DFT results

crystal  system  functional  remark  binding energy of the Cu 2p3/2 photoemission line (zero at the Fermi level, calibrated using one measured line) [eV]  Cu 2p3/2 core-level shift with respect to the substrate line [eV]
clean Cu(111) surface  surface Cu atom (bonded to 9 Cu, and to P of the adsorbate; 0.1 Å above the adsorbate-free surface's top heavy atom) beside intact adsorbed PMe3, coverage 1.14 per nm²  RPBE ΔSCF on r2SCAN+rVV10 geometries  its lab check passed, but had no case like this  933.10  0.29